Q: What does r2SCAN-L give for He_i^0 in Hf2FeSi2 in C2/m (30-atom cell, from the pure elements) (remark: doubtful: it includes the strain energy of another functional's geometry)?
A: The formation energy is 2.92 eV.

Q: What does PET-MAD-S 1.6 (machine-learned potential) give for Pb3Sn2S3TeSe in Cm?
A: The G_VRH is 16.43 GPa, the aggregate Young's modulus Y (VRH) is 42.17 GPa, the max. Γ phonon freq. (computed cell) is 237.7 1/cm, the energy relative to the composition-weighted average of Pb3Sn2S3Se2 and Pb3Sn2S3Te2 in their R3m forms is 4.894 meV atom⁻¹, the VRH Poisson's ratio is 0.283 and the polycrystalline longitudinal sound velocity is 2.820 km s⁻¹.

Q: What does HSE06 give for MgAg2Sn in P4/mmm?
A: The N(E) within ~0.4 eV of E_F is 0.254 states/eV per atom.

Task: estimate the r2SCAN+D3(BJ) result for Cu_Ag in SrScAgTe3 in P2_1/m (1 in 4).
Answer: ΔE_sub 0.17 eV

Q: What does r²SCAN give for Sn4Se3S2 in Cm?
A: The average distance d_avg from S to the 4 nearest atoms is 2.806 Å and the average distance d_avg from Se to the 4 nearest atoms is 2.865 Å.

Q: What does BEEF-vdW give for YAgSn2S4 in P2/m?
A: The average volume per atom is 24.0 A^3/atom.

Task: estimate the HISS result for Ba9Ga4(001) surface in I4/m (8.4 Å film).
Answer: N(E) within ~0.2 eV of E_F 0.818 states/eV per atom

Task: estimate the HSE06 result for Sn_Sb in LiMnSb in P4/nmm (1 in 8) (remark: doubtful: it includes the strain energy of another functional's geometry).
Answer: ΔE_sub 1.82 eV